Computed values

Task: estimate the PBEsol result for ordered HgSe0.5Te0.5 [P-4m2, no. 115].
Answer: heat of formation -0.16 eV/atom

Q: What does MACE-MPA-0 (machine-learned potential) give for Sr2LaIrO6 [R-3, no. 148]?
A: The C44 is 28.88 GPa, the polycrystalline Poisson's ratio ν (Hill average) is 0.371, the longitudinal wave speed c_L in a polycrystal is 4.901 km/s, the v_t (polycrystal) is 2.218 km/s and the Debye temperature derived from elastic moduli is 300.8 K.

Q: What does LDA give for tin(II) sulfide (SnS) [Pnma, no. 62]?
A: The Debye temperature derived from elastic moduli is 255.6 K.
As measured, it has a Debye temperature of 190 K (effective lattice temperature seen by Sn, high-temperature region, 119Sn Mössbauer recoil-free fraction).

Task: estimate the rigid-ion Morse (force field) result for SrBaZr2O6 [P4/mmm] (+2.25% shear strain between [001] and [100]).
Answer: energy relative to the unstrained structure 1.743 meV per atom and τ_shear 1.708 GPa

Q: What does PET-MAD-S 1.6 (machine-learned potential) give for GaAl2PAs2 [P3m1, no. 156] ([0001] axis strained uniaxially by -1.5%)?
A: The energy relative to the unstrained structure is 2.144 meV per atom and the σ_uniaxial (tensile > 0) is -2.046 GPa.

Task: estimate the GFN1-xTB (tight binding) result for ordered InP0.5As0.5 [Pmm2, no. 25] ((001) in-plane biaxial strain of +4.5%, no out-of-plane cell relaxation).
Answer: energy relative to the unstrained structure 39.26 meV per atom and avg. in-plane stress (+ = tension) 4.627 GPa

Task: estimate the PBEsol+U result for ZnCd2F2Br4 [P4/mmm].
Answer: energy per atom referenced to the I4/mmm atomic arrangement -42.41 meV per atom

Task: estimate the PBE result for Ti2CSi [Pmmn, no. 59].
Answer: density 4.237 g/cm3, mean nearest-neighbor separation 2.189 Å, unit cell dimension a 2.996 Å, b-axis lattice constant 4.823 Å, unit-cell parameter c 7.370 Å and average nearest-neighbor distance at the 2-coordinate Ti site 2.083 Å

Task: estimate the AM05 result for HfMn3Fe3SiGe5 [P2, no. 3] ((100) in-plane biaxial strain of +1.6%).
Answer: net magnetic moment μ 0.75 μ_B/atom

Task: estimate the optB88-vdW result for PbCl2-type cadmium(II) fluoride (at the lattice parameters of CaF2).
Answer: theoretical energy band gap 2.76 eV
In experiments on unstrained CdF2 (cubic fluorite, Fm-3m), the band gap is 8.0 eV.

Q: What does PBEsol give for CdHgSeTe [P3m1]?
A: The lowest optical phonon frequency at Γ (imaginary shown as negative) is 22.94 cm⁻¹.

Q: What does PBEsol give for In2GaAlSb4 [R3m, no. 160] (remark: without LO-TO splitting)?
A: The highest phonon wavenumber at q = 0 (without LO–TO splitting) is 309 cm⁻¹.

Task: estimate the MS2 result for ScAlO3 [I4/mcm].
Answer: theoretical energy band gap 3.15 eV

Q: What does PBE give for RuAl5Cu [P-6m2, no. 187]?
A: The average volume per atom is 15.2 Å^3/atom.

Task: estimate the PET-MAD-S 1.6 (machine-learned potential) result for NbV3C2N2 [Pmm2, no. 25].
Answer: bulk modulus K 280 GPa

Q: What does PET-OMat-S (machine-learned potential) give for CdGa2PbO6 [R-3, no. 148] (3 GPa)?
A: The average volume per atom is 13.4 Å^3/atom.